Calculated properties

compound & case & theory & remark & result \\
\hline
hydrogen-passivated Si(100)-2×1 surface with one hydrogen atom on each dimer atom & etch step F2(g) → F (on a further Si and a further Si) + F (on a further Si), with the surface's Si-Si and Si-Si parted (the first reaction of F2 near the Si-O back bond of (*O)2(*SiH)SiH; O inserted in two of its back bonds), simulation cell of 1.18 nm² & r²SCAN+rVV10 & - & Δμ$_⊥$ per cell (initial surface → adsorbed products, outward positive) 0.04 e Å \\
β-Si$_3$N$_4$(0001) with F and NH coverages of 6.0 and 6.0 nm⁻² & etch step (*N)2(*NH)SiF + HF(g) + NH3(g) → (*N)2SiF2···*NH2 + NH3(g) (HF adding across the Si-N back bond (to *NH), with NH3 as the proton's relay), simulation cell of 1.50 nm² & r²SCAN+rVV10 & - & shift in the out-of-plane dipole per cell relative to the pre-step surface (positive toward vacuum, after reaction and loss of any volatile product) -0.17 e Å \\
α-cristobalite SiO$_2$(101) with a surface fluorine density of 4.9 nm⁻² & etch step (*O)2SiF2 + HF(g) + NH3(g) → (*O)SiF3 + *OH + NH3(g) (HF breaking the Si-O back bond, with NH3 as the proton's relay; once the site has reacted with 1 HF), simulation cell of 1.63 nm² & r²SCAN+rVV10 & the saddle covers only a later part of the step & Δμ$_⊥$ per cell (initial surface → TS, outward positive) 0.54 e Å \\
dimer-reconstructed (100) face of Si$_{0.5}$Ge$_{0.5}$ with OH bound to each dimer's silicon atom and H to its germanium partner, alternating sides along the row & etch step (*Ge)(*GeH)(*Si)Si(OH) + HF(g) → (*Ge)(*GeH)(*Si)SiF + H2O(g) (HF replacing OH), initial d(Si–O) = 1.66 Å, d(Si–Si) = 2.36 Å, d(Si–Ge) = 2.40 and 2.47 Å at the reacting Si, 1.66 Å bond cleaved, 1.22 nm² supercell & r²SCAN+rVV10 & one random arrangement of the alloy & Δμ$_⊥$ per cell (initial surface → TS, outward positive) 0.17 e Å; TS Hirshfeld charge (reacting Si atom) 0.18 e; TS Hirshfeld charge (reacting O atom) -0.17 e; TS Hirshfeld charge (reacting F atom) -0.23 e; TS Hirshfeld charge (reacting H atom) 0.13 e; shift in the out-of-plane dipole per cell relative to the pre-step surface (positive toward vacuum, after reaction and loss of any volatile product) -0.13 e Å \\
Ge(111) with a single hydrogen atom chemisorbed on each first-layer germanium atom & etch step (*Ge)3GeH + HCl(g) → (*Ge)3GeCl + H2(g) (HCl replacing H), simulation cell of 1.25 nm² & r²SCAN+rVV10 & - & Δμ$_⊥$ per cell (initial surface → TS, outward positive) -0.39 e Å; TS Hirshfeld charge (reacting Ge atom) 0.16 e; TS Hirshfeld charge (reacting Cl atom) -0.27 e; shift in the out-of-plane dipole per cell relative to the pre-step surface (positive toward vacuum, after reaction and loss of any volatile product) -0.21 e Å \\
bare AlN(10-10) & etch step Br2(g) → Br (on 1 Al and 1 N) + Br (on 1 Al) (Br2 breaking its Br-Br bond), 0.93 nm² cell & r²SCAN+rVV10 & - & Δμ$_⊥$ per cell (initial surface → adsorbed products, outward positive) -0.22 e Å \\